| Compound | Space group | Case | Functional | Mean nearest-neighbor separation [angstrom] | Film thickness (nucleus to nucleus) [angstrom] | min. internuclear distance [angstrom] |
|---|---|---|---|---|---|---|
| (1 0 0)-oriented tetragonal Mg5STe4 surface | I-4m2 | 6.7 Å film | DFT-r2SCAN | 2.645 | 4.972 | 2.422 |